Nb on Zr's site next to Si on Zr's site in monoclinic ZrO2 in P21/c (charge +1, atom: Si with 4 O at 1.64 to 1.71 Å, part of the defect) was studied in PBEsol ΔSCF on r2SCAN geometries (remark: such values missed their lab check; the frozen core may make Si's shifts 10 to 20% too large), where its Si 2p core-level binding energy shift relative to substitutional Si on the Zr site in charge state 0 equals 0.04 eV.
Within r2SCAN ΔSCF, Si on In's site next to Zn on In's site in bixbyite In2O3 in Ia-3 (charge 0, on the In site with 6 O at 2.13 to 2.23 Å, atom: O with 1 Si at 1.65 Å and 2 In at 2.33 Å, 1.7 Å from the defect) (remark: such values missed their lab check) is found to have an O 1s binding energy shift with respect to the pristine bulk of 0.15 eV, an O 1s BE shift due to initial-state effects, relative to the perfect lattice of -0.34 eV and a final-state term of the O 1s CLS (referenced to the defect-free bulk) of 0.49 eV.